{"compound": "CaInN", "space_group": "P4/nmm", "system": "wavelength: 633, thickness: 10", "method": "DFT (r2SCAN)", "minimum principal-axis plasma energy ħω_p,min [eV]": 1.30, "intermediate-to-maximum principal plasma frequency ratio": 1, "optical reflectance for 633 nm light [%]": 43, "localized surface plasmon resonance quality factor −ε1/ε2 at 633 nm": 0.00, "L*": 67, "a* value": 0.00}